Relaxed structures from a DFT study of interstitial In near the interface of amorphous SiO2 on amorphous InGaZnO4 (model 2)

They can include metastable forms and reference structures, such as a clean host or a free molecule. Learned potentials proposed many of the starting structures, and made any amorphous part.

A periodic cell (Ga20In21O150Si35Zn20, net moment 1 μB), relaxed in r2SCAN:
246
Lattice="11 0 0 0 11 0 0 0 26.7144" pbc="T T T"
O 4.738 3.148 0.01
In 0.004 8.993 0.024
O 3.476 9.028 0.064
Zn 9.009 1.116 0.208
O 7.026 1.515 0.159
In 8.441 5.9 0.172
Zn 10.689 3.491 0.604
O 7.18 4.04 0.609
O 6.671 7.009 0.764
O 6.81 9.59 0.866
O 9.748 10.49 0.954
Ga 2.562 10.485 1.053
Zn 2.683 7.543 1.216
O 9.704 7.714 1.217
Zn 6.027 0.339 1.257
Zn 2.282 2.523 1.7
O 3.967 6.217 1.708
O 9.536 2.37 1.787
O 1.456 9.141 1.786
O 4.24 10.989 1.756
O 0.982 4.06 2.004
O 1.626 0.794 2.104
O 9.084 5.293 2.13
In 8.462 9.165 2.205
Zn 10.582 0.671 2.381
Zn 10.707 6.525 2.355
In 7.884 3.403 2.562
In 5.727 6.601 2.616
O 3.486 3.273 2.925
O 1.487 6.811 2.919
O 6.589 1.828 3.127
In 2.818 5.206 3.153
Ga 4.568 10.159 3.395
O 7.486 7.558 3.463
O 8.954 10.719 3.496
Ga 1.655 8.556 3.611
O 6.385 10.087 3.615
O 6.743 4.999 3.683
O 3.56 8.656 3.676
In 0.014 3.572 3.777
Zn 4.83 2.301 3.859
Ga 8.506 5.923 3.883
Zn 1.959 0.808 4.186
O 0.192 1.599 4.164
Ga 7.384 0.583 4.332
O 3.89 0.547 4.42
O 9.102 4.045 4.414
O 10.092 6.707 4.411
O 4.409 6.168 4.507
O 0.958 9.992 4.577
Zn 10.138 0.083 5.05
O 1.543 4.634 4.989
Zn 6.891 8.629 5.058
O 4.628 3.507 5.431
Ga 5.75 5.043 5.361
O 8.694 1.363 5.487
Ga 3.737 7.665 5.48
O 1.814 7.777 5.547
Ga 2.827 3.601 5.927
O 5.072 8.969 5.897
O 6.302 0.766 5.988
O 2.346 1.823 6.13
In 0.266 6.28 6.082
O 8.331 9.461 6.05
O 6.641 6.646 6.202
In 4.402 0.014 6.404
In 9.001 3.228 6.423
Ga 1.115 9.472 6.418
O 6.923 4.115 6.592
O 10.988 10.954 6.86
Zn 8.004 0.301 7.111
O 9.446 5.323 7.088
Ga 0.865 1.516 7.239
Zn 6.17 2.403 7.22
O 3.946 6.924 7.232
O 2.728 9.983 7.221
O 10.936 3.093 7.27
O 10.885 8.298 7.425
Ga 7.622 5.702 7.489
Zn 5.655 7.813 7.515
Ga 9.061 8.726 7.52
O 3.114 4.189 7.644
O 8.034 2.097 8.015
O 1.114 6.084 8.081
O 4.765 1.28 8.159
Ga 2.983 5.898 8.363
Zn 3.258 2.525 8.548
O 8.198 7.396 8.481
Zn 10.86 4.58 8.639
O 8.482 10.1 8.681
O 1.745 1.369 8.884
O 5.489 9.072 8.934
In 3.44 9.567 9.097
O 6.789 5.488 9.219
Ga 0.598 7.771 9.179
O 2.499 7.739 9.623
O 10.03 1.588 9.81
Ga 8.438 2.639 9.79
O 9.207 4.379 9.832
Zn 9.965 10.667 9.816
Ga 8.593 6.188 9.97
O 0.545 9.552 9.968
O 6.586 2.732 10.113
O 3.888 5.592 10.088
In 7.205 9.093 10.141
Ga 0.724 2.153 10.195
O 1.232 3.94 10.161
Ga 5.65 4.382 10.218
O 10.446 6.752 10.186
In 5.161 1.208 10.279
O 4.1 3.08 10.287
O 3.533 10.79 10.838
Ga 2.824 4.255 11.076
Ga 3.37 7.21 11.226
O 7.891 7.338 11.315
O 6.247 10.702 11.34
O 8.859 9.964 11.412
Zn 0.233 5.818 11.736
In 1.473 10.355 11.681
O 1.081 1.39 11.82
O 5.07 7.832 11.752
O 8.467 2.349 11.867
O 6.028 4.738 12.041
O 2.299 6 12.172
In 9.929 3.788 12.401
O 2.661 8.716 12.404
In 4.575 9.763 12.47
In 7.871 0.469 12.561
O 2.994 3.581 12.775
In 6.452 6.604 12.764
In 9.33 8.469 12.802
Zn 7.018 3.375 12.952
O 10.704 7.03 13.125
O 0.205 9.696 13.337
O 6.352 1.676 13.555
Zn 1.36 7.771 13.552
In 1.568 2.324 13.668
O 8.474 4.145 14.079
In 3.142 5.22 14.088
O 7.997 7.222 14.061
O 10.547 2.621 14.221
O 8.407 10.224 14.162
O 1.849 0.427 14.334
O 5.181 10.461 14.251
O 5.016 6.319 14.428
Si 5.418 0.977 14.704
Si 0.771 10.349 14.746
O 4.013 1.785 14.862
O 2.118 6.737 15.124
Si 9.443 3.375 15.154
O 2.264 3.671 15.272
O 1.495 9.149 15.569
O 10.524 10.826 15.644
Si 8.069 7.416 15.683
Si 9.045 10.176 15.665
Si 5.127 7.203 15.829
O 4.019 8.372 15.845
O 8.513 2.33 15.956
Si 3.377 2.743 15.998
O 9.14 8.586 15.997
O 6.561 7.868 16.064
Si 2.466 7.99 16.114
O 6.121 1.161 16.156
O 10.224 4.37 16.187
O 4.611 3.696 16.404
O 8.453 6.162 16.611
Si 7.566 1.368 16.838
O 8.243 10.904 16.858
O 4.781 6.206 17.047
O 2.641 1.95 17.171
Si 9.573 5.265 17.374
Si 4.966 4.71 17.596
O 2.259 7.771 17.682
O 6.466 4.469 18.061
O 10.558 6.215 18.242
O 0.552 0.788 18.332
O 7.425 2.018 18.311
O 8.955 4.22 18.441
Si 1.861 1.76 18.559
Si 7.549 3.551 18.831
O 3.927 4.446 18.788
O 1.352 3.158 19.201
Si 2.536 7.886 19.269
O 9.897 9.716 19.307
O 2.924 1.014 19.532
Si 10.807 0.052 19.576
O 3.054 9.353 19.691
Si 10.856 6.515 19.825
O 3.651 6.852 19.776
O 1.15 7.467 19.97
Si 3.841 5.307 20.166
O 9.847 1.12 20.347
O 7.327 3.638 20.411
Si 2.608 10.713 20.449
O 9.681 7.394 20.531
Si 1.236 3.917 20.635
O 0.097 5.077 20.554
O 1.007 10.649 20.601
Si 9.291 8.964 20.659
O 5.242 5.237 20.914
O 2.626 4.67 21.002
O 7.694 9.045 20.985
Si 6.415 4.341 21.545
O 0.995 2.768 21.748
Si 9.357 0.586 21.81
O 7.738 0.535 21.901
O 9.835 9.987 21.855
O 3.282 10.929 21.881
Si 7.198 10.014 22.223
O 5.707 3.122 22.324
O 5.603 9.895 22.28
O 7.263 5.35 22.433
O 10.011 1.518 22.945
Si 4.378 10.643 23.019
Si 0.454 2.233 23.171
O 9.608 5 23.437
O 8.725 7.392 23.373
Si 8.235 5.856 23.611
O 4.956 0.994 23.694
Si 5.267 2.572 23.749
O 7.814 9.74 23.703
O 1.363 1.185 24.026
O 0.468 3.465 24.197
O 3.712 9.745 24.173
O 3.885 3.29 24.25
O 0.954 5.971 24.286
Si 8.829 8.662 24.378
Si 10.777 4.875 24.516
O 6.447 2.936 24.807
O 3.269 7.227 24.825
O 10.292 9.123 24.804
O 7.588 5.653 25.043
Si 3.967 8.62 25.301
Si 2.059 6.32 25.412
O 5.572 8.417 25.406
Si 1.173 1.228 25.65
Si 3.428 3.475 25.784
O 8.125 8.23 25.797
O 2.709 4.903 25.985
O 10.24 4.898 26.064
O 10.755 1.806 26.175
O 1.498 10.763 26.237
O 2.344 2.308 26.281
Si 6.367 2.969 26.43
Si 6.696 8.343 26.542
O 1.306 7.131 26.589

A periodic cell (Ga20In21O150Si35Zn20, charge +1), relaxed in r2SCAN:
246
Lattice="11 0 0 0 11 0 0 0 26.7144" pbc="T T T"
In 8.385 5.773 0.101
In 10.98 9.015 0.082
Zn 9.01 1.143 0.243
O 6.971 1.434 0.153
O 3.511 9.028 0.178
O 7.238 3.934 0.532
Zn 10.71 3.505 0.621
O 6.691 6.89 0.754
O 6.776 9.468 0.92
Zn 5.883 0.163 0.99
O 9.727 10.528 0.998
Ga 2.531 10.501 1.122
Zn 2.644 7.537 1.254
O 9.713 7.787 1.301
Zn 2.339 2.533 1.732
O 3.941 6.215 1.699
O 4.214 0.039 1.801
O 9.529 2.393 1.798
O 1.423 9.158 1.827
O 1.005 4.06 2.019
O 9.062 5.308 2.103
O 1.606 0.832 2.166
In 8.472 9.21 2.272
Zn 10.69 6.542 2.365
Zn 10.548 0.706 2.453
In 7.877 3.422 2.585
In 5.703 6.64 2.601
O 3.506 3.302 2.988
O 1.47 6.815 2.955
In 2.821 5.223 3.196
O 6.588 1.981 3.359
O 7.45 7.622 3.465
Ga 4.55 10.244 3.464
O 8.926 10.797 3.545
Ga 1.614 8.573 3.647
O 6.736 5.047 3.652
O 3.521 8.737 3.715
In 0.041 3.587 3.792
Ga 8.473 5.967 3.842
O 6.349 10.17 3.765
Zn 4.807 2.376 4.022
Zn 1.904 0.813 4.26
O 0.148 1.621 4.265
Ga 7.35 0.648 4.421
O 9.13 4.054 4.409
O 4.424 6.237 4.427
O 10.046 6.725 4.433
O 3.843 0.609 4.489
O 0.902 9.997 4.628
O 1.523 4.62 5.088
Zn 6.865 8.663 5.117
Zn 10.075 0.076 5.154
Ga 5.718 5.125 5.338
Ga 3.706 7.698 5.458
O 8.612 1.32 5.648
O 4.56 3.621 5.609
O 1.781 7.762 5.552
O 5.014 8.995 5.977
Ga 2.754 3.594 6.13
In 0.242 6.315 6.106
O 6.641 6.715 6.142
O 8.286 9.551 6.108
O 6.155 0.949 6.236
O 2.356 1.776 6.293
In 9.011 3.222 6.402
O 7.03 4.211 6.422
In 4.28 0.062 6.503
Ga 1.074 9.461 6.467
O 10.962 10.945 6.944
O 3.962 6.655 7.037
O 9.543 5.289 7.134
Zn 7.835 0.365 7.278
Zn 6.123 2.671 7.255
Ga 7.723 5.773 7.337
O 2.674 9.87 7.265
Ga 0.874 1.46 7.408
O 10.858 2.986 7.416
O 10.857 8.293 7.447
Zn 5.554 7.728 7.492
Ga 9.042 8.817 7.571
O 2.788 4.083 7.898
O 8.025 2.249 8.13
O 1.059 6.077 8.183
Ga 2.96 5.915 8.357
O 8.21 7.382 8.377
O 4.408 0.597 8.585
Zn 10.947 4.506 8.61
O 8.365 10.107 8.784
Zn 3.325 2.47 8.857
O 5.392 3.045 9.003
O 1.642 1.415 9.09
O 7.187 5.224 9.094
O 5.413 8.698 9.071
Ga 0.655 7.784 9.218
In 3.541 9.684 9.156
O 2.568 7.727 9.557
Ga 8.59 2.693 9.796
O 4.148 5.719 9.815
Ga 8.717 6.16 9.822
Ga 5.641 4.622 9.924
O 0.496 9.545 10.02
Zn 9.845 10.559 9.986
O 9.93 1.49 10.204
O 9.497 4.368 10.152
O 10.351 7.024 10.271
In 7.058 8.948 10.268
In 5.282 1.315 10.402
Ga 0.668 1.977 10.511
O 3.682 2.594 10.848
O 1.031 3.77 10.912
O 7.342 2.16 11.094
Ga 3.695 7.066 11.11
O 3.505 10.556 11.052
O 7.893 7.125 11.184
O 6.118 10.614 11.311
O 8.751 9.732 11.516
Ga 2.746 3.871 11.661
In 1.58 10.079 11.711
O 5.871 4.728 11.773
Zn 10.585 4.702 11.899
O 5.293 7.834 11.872
O 0.912 1.061 12.082
O 2.971 5.656 12.229
In 9.668 7.943 12.247
O 2.708 8.236 12.288
In 7.692 0.408 12.394
Zn 6.908 3.372 12.66
In 6.697 6.415 12.749
In 4.43 9.632 12.735
O 10.762 6.287 12.912
Zn 1.478 6.992 13.117
O 0.297 9.067 13.272
O 6.231 1.803 13.505
O 2.646 3.375 13.453
O 8.104 4.736 13.482
O 10.412 3.517 13.746
O 9.052 0.795 13.809
In 0.974 2.062 13.847
O 8.162 7.589 13.849
O 2.461 10.472 13.79
In 3.564 5.049 14.199
O 5.664 10.414 14.188
O 5.327 6.192 14.421
Si 1.15 9.829 14.453
Si 9.146 4.125 14.579
Si 5.687 0.923 14.758
O 0.198 0.049 14.995
Si 9.553 0.038 15.112
O 2.207 6.42 15.094
O 4.215 1.428 15.25
Si 8.131 8.183 15.347
O 8.897 9.588 15.306
O 8.244 3.072 15.421
O 4.032 8.19 15.626
O 1.7 2.389 15.72
Si 5.311 7.201 15.723
O 1.431 8.855 15.71
O 9.715 5.087 15.825
O 6.577 8.156 15.819
Si 2.527 7.729 16.033
O 6.658 1.108 16.065
Si 3.241 2.313 16.135
O 3.92 3.905 16.145
O 9.269 0.877 16.46
Si 8.013 1.887 16.489
O 8.841 7.369 16.546
In 1.05 4.545 16.869
O 5.122 6.154 16.954
Si 9.191 5.935 17.134
Si 4.656 4.686 17.431
O 2.514 7.467 17.618
O 3.177 1.897 17.684
O 5.852 3.772 17.933
O 8.005 5.166 17.897
O 8.038 2.488 17.991
O 10.361 6.154 18.245
O 0.766 0.719 18.44
Si 7.351 3.829 18.549
O 3.594 4.816 18.622
Si 2.051 1.68 18.823
Si 2.541 7.875 19.19
O 1.421 3.112 19.282
O 9.871 9.719 19.308
O 2.951 9.408 19.458
Si 10.854 0.004 19.603
O 1.087 7.473 19.746
Si 10.797 6.517 19.789
O 2.927 1.01 19.999
O 3.611 7.004 20.007
Si 3.79 5.417 20.138
O 7.387 3.854 20.154
O 9.924 1.106 20.363
O 0.13 5.085 20.491
O 9.679 7.399 20.555
Si 2.558 10.539 20.566
Si 1.268 3.935 20.689
O 5.267 5.21 20.667
Si 9.278 8.972 20.675
O 0.96 10.476 20.674
O 2.664 4.689 21.028
O 7.687 9.04 21.01
Si 6.485 4.439 21.383
Si 9.377 0.589 21.816
O 0.995 2.812 21.801
O 7.756 0.536 21.903
O 9.816 9.98 21.879
O 3.188 10.397 22.01
O 5.834 3.249 22.251
O 7.318 5.476 22.259
Si 7.229 10.014 22.263
O 5.643 9.861 22.358
O 10.016 1.526 22.956
Si 4.389 10.592 23.056
Si 0.448 2.248 23.213
O 4.838 1.106 23.363
O 9.607 5.003 23.4
O 8.771 7.415 23.377
Si 8.238 5.882 23.532
Si 5.28 2.628 23.621
O 7.842 9.754 23.748
O 1.367 1.2 24.05
O 3.929 3.363 24.191
O 0.462 3.487 24.226
O 0.924 6.009 24.287
Si 8.855 8.663 24.411
O 3.884 9.93 24.426
Si 10.76 4.899 24.506
O 6.44 2.806 24.749
O 3.193 7.356 24.814
O 7.538 5.622 24.932
O 10.302 9.147 24.854
Si 2.038 6.375 25.406
Si 3.985 8.652 25.402
O 5.566 8.306 25.465
Si 1.197 1.253 25.68
Si 3.448 3.522 25.728
O 8.143 8.171 25.811
O 2.738 4.958 25.922
O 10.214 4.901 26.053
O 10.775 1.825 26.202
O 2.369 2.357 26.265
O 1.526 10.794 26.28
Si 6.358 2.896 26.374
O 1.283 7.139 26.612
Si 6.718 8.238 26.565
O 4.752 3.175 26.672

A periodic cell (Ga20In21O150Si35Zn20, charge +2, net moment 1 μB), relaxed in r2SCAN:
246
Lattice="11 0 0 0 11 0 0 0 26.7144" pbc="T T T"
O 4.745 3.212 0.003
In 10.984 9.042 0.032
In 8.436 5.849 0.122
O 3.508 9.059 0.135
Zn 9.025 1.179 0.234
O 6.993 1.506 0.189
Zn 10.746 3.527 0.597
O 7.234 4.01 0.577
O 6.709 6.945 0.747
Zn 5.876 0.202 0.927
O 6.768 9.511 0.907
O 9.733 10.548 0.981
Ga 2.536 10.518 1.081
Zn 2.666 7.567 1.223
O 9.713 7.791 1.254
Zn 2.369 2.543 1.719
O 3.949 6.241 1.698
O 4.222 0.059 1.772
O 9.578 2.432 1.827
O 1.435 9.176 1.808
O 1.043 4.085 2.008
O 9.1 5.343 2.125
O 1.617 0.843 2.152
In 8.476 9.229 2.23
Zn 10.714 6.581 2.339
Zn 10.571 0.71 2.43
In 7.904 3.462 2.579
In 5.726 6.654 2.58
O 1.476 6.837 2.971
O 3.476 3.295 3.053
In 2.821 5.238 3.168
O 6.623 2.022 3.37
Ga 4.574 10.267 3.429
O 7.466 7.654 3.454
O 8.956 10.797 3.532
Ga 1.635 8.602 3.619
In 0.041 3.575 3.743
O 6.766 5.082 3.665
O 3.542 8.758 3.705
Ga 8.5 6.011 3.844
O 6.368 10.195 3.77
Zn 4.842 2.394 4.019
Zn 1.935 0.818 4.212
O 0.181 1.627 4.281
Ga 7.395 0.664 4.377
O 9.162 4.087 4.422
O 4.45 6.249 4.421
O 3.869 0.625 4.464
O 10.051 6.791 4.456
O 0.934 10.005 4.629
Zn 10.105 0.084 5.138
O 1.525 4.626 5.092
Zn 6.891 8.691 5.104
Ga 5.747 5.155 5.338
Ga 3.733 7.715 5.428
O 8.626 1.319 5.639
O 4.601 3.634 5.632
O 1.809 7.774 5.572
O 5.025 9.015 5.973
Ga 2.777 3.58 6.078
In 0.275 6.318 6.075
O 8.304 9.559 6.127
O 6.686 6.762 6.164
O 6.154 0.977 6.26
O 2.405 1.762 6.294
In 9.022 3.23 6.382
O 7.053 4.249 6.441
In 4.286 0.091 6.481
Ga 1.116 9.452 6.462
O 10.974 10.919 6.944
O 4.001 6.665 7.021
O 9.592 5.305 7.151
Zn 7.826 0.374 7.255
Zn 6.116 2.702 7.253
Ga 7.769 5.806 7.329
O 2.693 9.912 7.282
Ga 0.905 1.433 7.368
O 10.866 2.943 7.394
Zn 5.563 7.77 7.479
O 10.918 8.306 7.52
Ga 9.118 8.863 7.568
O 2.776 4.054 7.866
O 8.018 2.274 8.109
O 1.129 6.115 8.224
Ga 3.01 5.865 8.293
O 8.33 7.418 8.434
Zn 0.096 4.461 8.525
O 4.426 0.645 8.604
Zn 3.335 2.459 8.849
O 8.407 10.137 8.787
O 5.406 3.052 9.043
O 1.654 1.389 9.071
O 7.153 5.324 9.092
O 5.449 8.737 9.066
In 3.58 9.752 9.159
Ga 0.729 7.785 9.264
O 2.633 7.828 9.624
Ga 8.588 2.718 9.759
O 4.154 5.717 9.781
Ga 8.741 6.156 9.803
Ga 5.652 4.642 9.916
Zn 9.895 10.573 9.977
O 9.47 4.4 10.088
O 0.479 9.484 10.149
O 9.907 1.507 10.189
In 7.138 8.944 10.216
Ga 0.647 2.01 10.442
O 10.518 6.891 10.444
In 5.237 1.347 10.464
O 1.031 3.873 10.552
O 3.66 2.699 10.91
Ga 3.779 7.127 11.044
O 7.367 2.189 11.096
O 3.551 10.67 11.074
O 8.043 7.129 11.219
O 6.178 10.618 11.292
Ga 2.619 4.025 11.508
Zn 10.79 5.09 11.458
O 8.805 9.729 11.518
O 5.924 4.763 11.799
O 5.419 7.832 11.76
In 1.634 10.145 11.767
O 0.857 1.096 11.999
O 3.073 5.741 12.179
In 7.778 0.444 12.309
In 9.771 7.965 12.309
O 2.853 8.39 12.34
In 4.624 9.636 12.602
Zn 6.957 3.343 12.683
In 6.82 6.447 12.753
O 0.094 6.088 13.062
Zn 1.793 7.066 13.197
O 2.15 3.634 13.286
O 0.319 9.032 13.322
O 6.115 1.78 13.407
O 8.137 4.575 13.624
In 4.304 4.561 13.687
In 1.148 1.774 13.911
O 8.326 7.489 13.871
O 2.127 10.791 13.917
O 10.403 3.211 14.032
O 8.693 0.537 14.053
O 5.426 6.291 14.33
O 5.263 10.512 14.287
Si 0.971 9.874 14.58
Si 5.424 1.051 14.697
Si 9.092 3.878 14.738
In 0.845 4.743 14.664
O 3.971 1.787 15.028
O 10.966 0.036 15.16
O 2.024 6.416 15.174
Si 9.334 10.859 15.329
Si 8.136 7.996 15.409
O 3.921 8.147 15.482
O 9.078 9.284 15.538
Si 5.282 7.284 15.624
O 6.554 8.269 15.641
O 1.631 2.94 15.654
O 8.179 2.979 15.691
O 9.924 4.93 15.818
O 1.406 8.898 15.768
O 6.301 1.222 16.063
Si 3.164 2.662 16.131
Si 2.465 7.72 16.082
O 3.973 4.103 16.204
O 8.534 6.936 16.549
Si 7.713 1.748 16.649
O 8.855 0.611 16.657
O 5.167 6.347 16.929
Si 9.381 5.738 17.194
O 3.042 1.939 17.538
Si 4.713 4.893 17.455
O 2.579 7.543 17.659
O 5.996 4.093 17.93
O 8.498 4.753 18.077
O 10.567 6.302 18.12
O 7.671 2.235 18.178
O 0.687 0.831 18.374
O 3.655 4.946 18.646
Si 1.97 1.802 18.745
Si 7.386 3.74 18.669
O 1.391 3.236 19.215
Si 2.591 7.968 19.234
O 9.858 9.802 19.249
O 3.001 9.506 19.464
Si 10.826 0.091 19.559
Si 10.858 6.611 19.72
O 1.13 7.591 19.785
O 2.894 1.131 19.884
O 3.648 7.099 20.068
Si 3.795 5.503 20.177
O 9.895 1.178 20.337
O 7.352 3.833 20.261
O 9.672 7.463 20.429
O 0.114 5.182 20.45
Si 2.563 10.678 20.511
Si 1.245 4.021 20.636
Si 9.272 9.03 20.605
O 0.964 10.582 20.605
O 5.249 5.255 20.751
O 2.635 4.768 21.014
O 7.682 9.09 20.959
Si 6.447 4.457 21.457
Si 9.372 0.633 21.788
O 0.968 2.893 21.759
O 9.818 10.024 21.82
O 7.751 0.581 21.883
O 3.195 10.618 21.963
Si 7.217 10.056 22.215
O 5.794 3.253 22.297
O 7.281 5.492 22.331
O 5.626 9.918 22.305
O 10.029 1.553 22.933
Si 4.386 10.643 23.033
Si 0.455 2.295 23.171
O 9.595 5.022 23.416
O 8.781 7.44 23.369
O 4.889 1.102 23.5
Si 8.239 5.916 23.56
Si 5.281 2.647 23.681
O 7.828 9.78 23.699
O 1.376 1.248 24.024
O 3.92 3.378 24.229
O 0.464 3.509 24.219
O 0.924 6.031 24.287
O 3.83 9.888 24.336
Si 8.85 8.71 24.374
Si 10.762 4.918 24.503
O 6.445 2.891 24.795
O 3.214 7.33 24.823
O 10.298 9.203 24.816
O 7.565 5.686 24.98
Si 2.034 6.381 25.408
O 5.569 8.352 25.441
Si 3.981 8.659 25.359
Si 1.194 1.28 25.65
Si 3.442 3.543 25.758
O 8.148 8.251 25.793
O 2.71 4.966 25.959
O 10.236 4.927 26.061
O 10.776 1.849 26.196
O 2.37 2.363 26.282
O 1.514 10.817 26.255
Si 6.362 2.967 26.415
Si 6.721 8.284 26.539
O 1.284 7.168 26.608

A periodic cell (Ga20In21O150Si35Zn20, charge +3), relaxed in r2SCAN:
246
Lattice="11 0 0 0 11 0 0 0 26.7144" pbc="T T T"
In 8.413 5.785 0.048
In 0.004 9.047 0.014
O 4.751 3.171 0.089
O 3.559 9.052 0.124
Zn 9.039 1.215 0.257
O 7.025 1.486 0.274
Zn 10.799 3.544 0.611
O 7.25 3.99 0.609
O 6.691 6.887 0.713
Zn 5.898 0.12 0.876
O 6.841 9.47 0.868
O 9.761 10.583 0.968
Ga 2.576 10.507 1.067
Zn 2.705 7.573 1.214
O 9.771 7.874 1.292
O 4.25 0.075 1.748
O 3.982 6.25 1.72
Zn 2.406 2.56 1.754
O 1.494 9.173 1.801
O 9.652 2.475 1.881
O 1.095 4.111 2.016
O 1.638 0.849 2.133
O 9.129 5.397 2.08
In 8.532 9.297 2.237
Zn 10.775 6.605 2.272
Zn 10.622 0.732 2.406
In 7.976 3.527 2.609
In 5.76 6.7 2.578
O 1.507 6.852 2.991
O 3.447 3.297 3.165
In 2.852 5.268 3.18
O 6.686 2.126 3.422
O 7.495 7.727 3.414
Ga 4.632 10.311 3.413
O 9.012 10.907 3.527
Ga 1.704 8.617 3.602
O 6.831 5.163 3.678
O 3.617 8.793 3.695
O 6.432 10.29 3.739
In 0.096 3.596 3.755
Ga 8.56 6.103 3.801
Zn 4.908 2.46 4.032
Zn 2.012 0.821 4.13
O 3.923 0.67 4.447
Ga 7.456 0.757 4.402
O 0.318 1.685 4.373
O 9.245 4.194 4.432
O 10.082 6.912 4.43
O 4.503 6.306 4.453
O 0.997 10.042 4.574
Zn 10.14 0.186 5.123
O 1.586 4.696 5.097
Zn 6.951 8.773 5.053
Ga 5.837 5.268 5.35
Ga 3.808 7.779 5.44
O 1.896 7.829 5.574
O 8.696 1.481 5.66
O 4.708 3.723 5.664
Ga 2.88 3.681 6.032
In 0.292 6.403 6.029
O 5.081 9.107 5.957
O 8.338 9.695 6.051
O 6.22 1.087 6.25
O 6.787 6.909 6.151
O 2.602 1.868 6.383
In 9.092 3.408 6.431
Ga 1.18 9.525 6.387
In 4.359 0.158 6.455
O 7.118 4.404 6.481
O 0.035 10.987 6.891
O 4.166 6.741 7.084
Ga 0.978 1.497 7.24
Zn 6.171 2.836 7.197
O 9.629 5.455 7.181
Zn 7.9 0.593 7.258
O 10.993 3.048 7.274
Ga 7.846 5.971 7.347
O 2.735 9.984 7.259
O 10.911 8.408 7.396
Zn 5.687 7.929 7.469
Ga 9.131 9.007 7.493
O 2.809 4.187 7.855
O 1.246 6.272 8.102
O 8.106 2.494 8.197
Zn 0.758 4.4 8.313
Ga 3.105 6.036 8.331
O 8.283 7.663 8.498
O 4.521 0.682 8.571
Zn 3.406 2.449 8.69
O 8.491 10.356 8.69
O 1.673 1.473 8.962
O 5.521 3.152 9.006
O 7.18 5.528 9.121
Ga 0.694 7.96 9.094
O 5.462 8.836 9.086
In 3.58 9.838 9.144
O 2.63 7.874 9.565
Ga 8.553 2.835 9.922
Ga 5.722 4.717 9.904
Ga 8.697 6.343 9.94
Zn 9.995 10.798 9.864
O 4.002 5.569 10.022
In 7.244 9.148 10.043
O 0.546 9.641 10.028
O 10.468 6.97 10.102
O 9.984 1.724 10.159
Ga 0.742 2.203 10.318
In 5.318 1.392 10.395
O 1.166 4.053 10.39
O 3.669 2.64 10.698
O 9.101 4.544 10.769
O 3.47 10.727 11.049
Zn 0.551 5.785 11.094
O 7.351 2.123 11.217
Ga 2.959 4.222 11.231
Ga 3.405 7.279 11.173
O 7.885 7.367 11.336
O 6.145 10.601 11.314
O 8.873 9.96 11.366
O 6.026 4.734 11.784
O 5.07 7.809 11.818
In 1.517 10.311 11.781
O 0.97 1.319 11.874
O 2.337 5.986 11.985
O 2.627 8.584 12.449
In 7.71 0.362 12.476
In 4.527 9.716 12.546
In 6.384 6.539 12.729
In 9.337 8.341 12.665
Zn 6.674 3.267 12.798
In 9.472 4.832 12.806
O 10.648 6.499 12.792
O 2.813 3.656 12.994
Zn 1.35 7.386 13.379
O 0.189 9.144 13.408
O 6.278 1.593 13.592
In 1.375 2.21 13.661
O 10.362 3.077 13.836
O 8.161 6.842 13.941
O 1.712 0.146 14.042
O 8.344 10.047 13.993
O 8.066 4.018 14.098
O 5.168 10.383 14.323
O 5.003 6.135 14.394
In 3.112 5.001 14.467
Si 0.739 10.061 14.699
Si 5.361 0.901 14.774
O 3.933 1.674 14.939
Si 9.253 3.302 15.048
O 1.998 6.629 15.107
O 1.899 3.292 15.378
O 10.466 10.721 15.43
Si 8.084 7.274 15.547
Si 9.008 10.014 15.489
O 8.598 2.02 15.738
Si 5.18 7.107 15.733
O 6.586 7.876 15.669
O 3.996 8.191 15.734
O 1.507 9.098 15.728
O 9.204 8.418 15.759
Si 3.183 2.577 16.053
O 9.955 4.319 16.099
Si 2.453 7.868 16.116
O 6.109 1.159 16.187
O 4.168 3.908 16.22
O 8.29 6.13 16.639
O 8.167 10.667 16.682
Si 7.619 1.18 16.759
O 5.098 6.164 17.033
O 2.768 1.785 17.344
Si 9.419 5.205 17.376
Si 4.919 4.637 17.506
O 2.375 7.532 17.66
O 6.31 3.915 17.765
O 7.676 1.788 18.238
O 10.464 6.118 18.192
O 0.547 0.707 18.371
O 8.78 4.188 18.428
Si 1.85 1.666 18.673
Si 7.468 3.317 18.745
O 3.917 4.498 18.732
O 1.339 3.104 19.196
Si 2.528 7.808 19.26
O 9.822 9.669 19.309
O 3 9.309 19.594
Si 10.773 10.968 19.611
O 2.874 0.966 19.701
Si 10.804 6.452 19.781
O 3.642 6.836 19.867
O 1.096 7.41 19.863
Si 3.842 5.276 20.172
O 7.134 3.434 20.288
O 9.856 1.058 20.397
O 0.083 5.026 20.511
O 9.638 7.332 20.49
Si 2.559 10.589 20.495
Si 1.222 3.871 20.634
O 0.96 10.499 20.615
Si 9.244 8.901 20.67
O 5.253 5.174 20.888
O 2.628 4.604 20.975
O 7.655 8.991 21.016
Si 6.421 4.255 21.494
O 0.979 2.733 21.754
Si 9.367 0.517 21.861
O 9.812 9.905 21.873
O 3.213 10.717 21.935
O 7.748 0.48 21.963
O 7.413 5.248 22.242
O 5.595 9.865 22.328
Si 7.189 9.961 22.266
O 5.736 3.116 22.386
O 10.044 1.447 22.989
Si 4.353 10.588 23.052
Si 0.472 2.2 23.192
O 8.759 7.332 23.325
O 9.685 4.964 23.387
Si 8.282 5.78 23.498
O 4.873 0.988 23.669
O 7.8 9.653 23.744
Si 5.258 2.542 23.784
O 1.397 1.176 24.065
O 0.514 3.443 24.21
O 3.911 3.309 24.306
O 0.995 5.965 24.31
O 3.731 9.738 24.262
Si 8.859 8.581 24.356
Si 10.823 4.86 24.495
O 10.301 9.09 24.797
O 6.435 2.813 24.872
O 7.575 5.533 24.901
O 3.297 7.209 24.91
O 5.615 8.381 25.415
Si 4.01 8.598 25.353
Si 2.067 6.313 25.465
Si 1.201 1.247 25.684
Si 3.449 3.487 25.832
O 8.184 8.074 25.782
O 10.257 4.892 26.042
O 2.7 4.894 26.055
O 10.796 1.848 26.225
O 2.389 2.296 26.34
O 1.501 10.771 26.274
Si 6.367 2.927 26.485
Si 6.755 8.232 26.52
O 1.302 7.133 26.635
